crystal, space group, case, functional, remark, electron effective mass m* [m_e]
ordered Zr0.6Ti0.4O2, C2/m, -, SCAN, doubtful, 2.68
cubic SrZrO3, Pm-3m, +2% biaxial strain in the (111) plane, WC, -, 0.47